We ran DFT (r2SCAN) on strontium neodymium oxide (Sr21Nd6O26) in I4/mmm, tetragonal and found that its formation energy is -2.86 eV/atom.
We ran DFT (r2SCAN) on nickel indium oxide (NiInO3) in P63/mmc, hexagonal and found that its shear modulus is 75 GPa and its Young's modulus is 199 GPa.
When TlBiO2 in C2/c is calculated with DD-RSH-CAM with spin-orbit coupling, the calculated band gap is 2.61 eV.
When barium thorium oxide (BaThO3) in Pnma, orthorhombic is calculated with hybrid DFT (HSE06), the calculated band gap is 5.55 eV.